First-principles data

## [MoO3F2(H2O)]²⁻ anion in water, distorted octahedral, singlet
ωB97M-V/SMD//B3LYP-D4 with no outer waters results
Mo charge in Knizia's intrinsic atomic orbital scheme: 1.87 e
⟨q_IAO⟩ of the F ligands: -0.72 e
average net charge per oxo ligand from IAO population analysis: -0.83 e
IAO charge on the water ligand: 0.07 e
IAO partial charge of the most positively charged hydrogen atom: 0.418 e

## B on S's site in free-standing monolayer 1T-HfS2
rev-vdW-DF2 results
remark: depends on the cell's size; a lower bound, as the guest's own compounds aren't counted; not checked against measurements
neutral-state formation energy at Hf-rich chemical potentials, with alpha-phase boron as the B source: 2.87 eV
neutral-state formation energy at S-rich chemical potentials, with alpha-phase boron as the B source: 5.23 eV

## adsorbed MoO(C2H4)Cl3 on Mo(110)
rev-vdW-DF2 results
remark: some starts fell apart, so it may be short-lived
adsorbate net charge from Bader charge analysis: -2.12 e
ΔΦ_ads at an area of 1.12 nm² per adsorbate: -0.50 eV
harmonic ν_max of the adsorbate: 3125 1/cm

## the gas-phase dissociative ionization e⁻ + AlCl2(OH) → AlCl2 + OH⁺ + 2 e⁻
r2SCAN-D4//ωB97X-D3(BJ) results
remark: not checked against measurements
thermodynamic threshold energy at 0 K: 18.21 eV

## gas-phase dissociative electron attachment e⁻ + InMe(NCO) → In(NCO)⁻ + CH3
B2GP-PLYP-D3(BJ)//ωB97X-D3(BJ) results
remark: not checked against measurements
thermodynamic threshold energy at 0 K: -0.05 eV

## IrSn2 [#225]
PBEsol + Boltzmann transport with electron-phonon scattering results
remark: the same calculation in r2SCAN missed its lab check on Hall coefficients for a constant mean free path
295 K ordinary Hall coeff. (low field, − for electrons, + for holes): 3.75 ×10⁻¹⁰ m³/C
phonon-limited μH(295 K): 24 cm²/Vs

## the gas-phase ion-pair formation e⁻ + Sn(iPr)(NMe2)3 → Sn(iPr)(NMe2)2⁺ + NMe2⁻ + e⁻
PBE0-D3(BJ)//ωB97X-D3(BJ) results
remark: not checked against measurements
thermodynamic threshold energy at 0 K: 7.89 eV

## MgPd5P [#123], (110) top surface, current in that plane and perpendicular to [1-10], single crystal with fully diffuse surfaces
r2SCAN + a Boltzmann size-effect model results
remark: not checked against measurements; its bulk resistivity comes from a calculation that missed its lab check
295 K resistivity of a 5 nm-thick film: 15.7 uOhm cm
295 K resistivity of a 10 nm-thick film: 12.5 uOhm cm
295 K resistivity of a 20 nm-thick film: 10.7 uOhm cm

## amorphous In-Ga-Zn oxide (In:Ga:Zn = 2:1:1), O atom (bonded to 1 In, 1 Ga and 2 Zn; 2.93 Å from the defect) at an O vacancy holding one H (charge +1; as H on metal; the missing O was bonded to 1 Ga and 2 Zn; nearest metals Ga at 1.9 Å, Zn at 2.0 Å, Zn at 2.8 Å, Zn at 3.0 Å and Zn at 3.3 Å)
r2SCAN results
remark: not checked against measurements; a learned potential made the glass; without the cell's charged background, about 0.2 eV higher per unit of positive charge; with the core hole its sign may differ
O 1s binding energy shift without final-state effects, relative to the O average in the defect-free film: 0.48 eV
initial-state chemical shift of the O 1s XPS binding energy from the same atom's defect-free value: 0.04 eV

## Mo2N(001) slab (β phase, Mo/N termination) with MoCl4 adsorbed
rev-vdW-DF2 results
shortest bond from adsorbate Mo to surface Mo: 2.22 Å
shortest Cl-Mo distance (adsorbate Cl, surface Mo): 2.51 Å
intra-adsorbate Mo–Cl bond length: 2.48 Å

## fluorite CaF2, Si replacing F
HSE06 results
closest silicon–calcium distance, charge state -2: 2.55 Å
displacement of Si from the lattice site in charge state -2: 1.05 Å
closest silicon–calcium distance, charge state -3: 2.62 Å
displacement of Si from the lattice site in charge state -3: 1.06 Å

## a shorted capacitor of wurtzite Al0.67Sc0.33N (0001) between N-ended HfN(111) electrodes, 8 cation planes thick, ordered alloy with zigzag chains of the rarer cation, rock-salt HfN strained to fit the film, abrupt single-domain model
r2SCAN+rVV10 results
remark: not checked against measurements
principal strain ε_min of the electrode constrained to the film lattice (negative if compressive): 2.0 %
maximum in-plane principal strain applied to the electrode to match the film (positive for tension): 2.5 %